Formula & Space group & Theory & Cell volume per atom [Å3/atom] \\
\hline
tetragonal LiSr$_2$NS & P4/mmm & DFT (LDA) & 19.6 \\
rhombohedral ScTlS$_2$ & R$\bar{3}$m & PET-MAD-S 1.6 (machine-learned potential) & 23.4 \\
Cd3Pd & I4/mmm & CHGNet 0.3.0 (machine-learned potential) & 19.3 \\
tetragonal FeMn$_4$ & I4/m & PET-OMat-S (machine-learned potential) & 11.2 \\
monoclinic B$_4$NPAs$_2$ & Pm & GFN1-xTB (tight binding) & 11.0 \\
monoclinic CdHgZnSe$_3$ & Cm & PET-OMat-S (machine-learned potential) & 27.9 \\
tetragonal ZnAl$_6$SiN$_8$ & P$\bar{4}$2m & DFT-r2SCAN & 10.4 \\
Ba3Sr3S2Se4 & Cm & DFT-PBEsol & 31.3 \\
tetragonal Na$_2$BaSrAs$_2$ & P$\bar{4}$m2 & PBEsol+D3(BJ) & 30.6 \\
Mg2HfO4 & C2/m & OFR2 & 12.6 \\
tetragonal HfTi$_5$C$_3$N$_3$ & P4mm & DFT-PBEsol & 10.0 \\
monoclinic Mg$_2$Ge$_2$AsP$_3$ & C2 & DFT (LDA) & 22.5 \\